Simulation summary

Formula & Symmetry & System & Method & Remark & Net spin moment of the cell [μB] & Largest spin moment on one atom [μB] \\
\hline
GeSi$_2$N$_4$ & P2$_1$/m & neutral Ge vacancy ($\mathrm{V_{Ge}}$), 28-atom simulation cell & vdW-DF-cx & doubtful: the moment doesn't fit the electron count, so bands are partly filled on this k-mesh & 3.75 & 0.813 \\